Computed values

Task: estimate the PBE+D3(BJ) result for TiSnS2Se2 (space group C2/m).
Answer: formation energy -0.79 eV per atom

Q: What does r2SCAN+D3(BJ) give for WMoSeS3 (space group P3m1)?
A: The volume is 18.5 Å³ per atom.

Q: What does PBE0@PBE give for a (0 1 0)-oriented surface of SnSi2Ge3 (space group Imm2) (18.2 Å film, hydrogen-capped)?
A: The electron affinity is 3.03 eV.

Q: What does HSE06@PBE give for the (111) surface of vacancy-ordered double perovskite Cs2SnCl6 (space group Fm-3m) (12.4 Å film)?
A: The calculated smallest direct gap is 4.212 eV.
As measured, bulk Cs2SnCl6 (vacancy-ordered double perovskite, Fm-3m) has a band gap of 3.9 eV.

Q: What does revPBE+D3(BJ) give for Cd5HgS3TeSe2 (space group Pm)?
A: The volume is 27.7 Å³ per atom.

Task: estimate the rev-vdW-DF2 result for a sheet of FeNi2Br6 (space group C2/m) (1 layer).
Answer: largest spin moment on one atom 3.493 μB

Task: estimate the PBE result for ordered AlP0.5Sb0.5 (space group R3m).
Answer: lattice constant a 4.142 Å, lattice constant c 20.41 Å, density 3.396 g/cm³, mean distance to the nearest neighbour 2.468 Å and shortest distance between two atoms 2.387 Å

Task: estimate the PBE+D3(BJ) result for an isolated sheet of ordered W0.5Mo0.5O2 (space group Cm) (1 layer).
Answer: cleavage energy 0.46 J/m²

Task: estimate the PBE+D3 result for a neutral vacancy on the Cd sublattice (site 4 of 5) in ordered CdS0.6Se0.2Te0.2 (space group Cm) (30-atom cell, from the pure elements) (remark: doubtful: it includes the strain energy of another functional's geometry).
Answer: formation energy 3.50 eV

Task: estimate the PBEsol result for a (10-10)-oriented surface of ScHfSi (space group P6_3/mmc) (8.1 Å film).
Answer: mean distance to the nearest neighbour 2.758 Å, distance between the film's outermost nuclei 7.351 Å and shortest distance between two atoms 2.670 Å

Q: What does r2SCAN+rVV10 give for substitutional Se on the Br site in a sheet of Sc2F3Br3 (1 in 12) (remark: doubtful)?
A: The ionization potential is 6.09 eV.

Task: estimate the LDA result for a neutral vacancy on the Nb sublattice in ScNbB2 (space group Pmn2_1) (32-atom cell, from the pure elements) (remark: doubtful: it includes the strain energy of another functional's geometry).
Answer: formation energy 4.96 eV

Q: What does PBEsol give for ordered In0.5Ga0.5ScO3 (space group Cm)?
A: The shear modulus (Hill average) is 47.72 GPa, the Young's modulus (Hill average) is 125.2 GPa, the highest zone-centre vibration of the computed cell is 696.9 cm⁻¹, the Poisson's ratio (Hill average) is 0.311, the longitudinal speed of sound in a polycrystal is 5.813 km/s and the transverse speed of sound in a polycrystal is 3.042 km/s.

Q: What does PBE give for a (0 0 1)-oriented surface of Fe3Ni2 (space group Immm) (6.7 Å film)?
A: The mean distance to the nearest neighbour is 2.440 Å, the distance between the film's outermost nuclei is 5.202 Å and the shortest distance between two atoms is 2.417 Å.

Task: estimate the r2SCAN+D3(BJ) result for the (111) surface of Ca2Si (space group Fm-3m) (12.4 Å film).
Answer: electron affinity 1.97 eV

Q: What does LDA give for a neutral vacancy on the B sublattice (site 1 of 3) in AlBN2 (space group Cm) (36-atom cell) (remark: doubtful: the moment doesn't fit the electron count, so bands are partly filled on this k-mesh)?
A: The net spin moment of the cell is 1.705 μB and the largest spin moment on one atom is 0.572 μB.

Task: estimate the revPBE result for a (1 1 0)-oriented surface of anatase-type ZrO2 (space group I4_1/amd) (5.7 Å film).
Answer: ionization potential 6.58 eV

Q: What does PBEsol give for a (1 1 1)-oriented surface of α-Cr (4.1 Å film)?
A: The work function is 4.04 eV.
Experiment gives Cr (Im-3m) a work function of 4.5 eV (in vacuum).

Task: estimate the r2SCAN+D3(BJ) result for ordered BiSbSe0.5Te2.5 (space group C2/m).
Answer: formation energy -0.22 eV per atom

Q: What does PBEsol give for PdSb2 (space group Pa-3)?
A: The formation energy is -0.36 eV per atom.

Q: What does PBEsol give for a (1 1 0)-oriented surface of ordered Ta0.5Nb0.5Ru (space group P4/mmm) (4.3 Å film)?
A: The density of states within about 0.2 eV of the Fermi level is 0.980 states/eV per atom.

Q: What does HSE06@PBE give for a sheet of WSSe (space group Cm) (2 layers) (remark: doubtful)?
A: The ionization potential is 5.43 eV.

Task: estimate the PBEsol result for Al substituting for Si (site 1 of 2) in GeSi3O8 (space group C2) (1 in 6).
Answer: calculated widest gap near the Fermi level 4.527 eV and calculated gap between filled and empty levels 0.000 eV

Task: estimate the GFN1-xTB (tight binding) result for Al3P2As (space group Cm).
Answer: transverse speed of sound in a polycrystal 3.506 km/s and elastic Debye temperature 418.9 K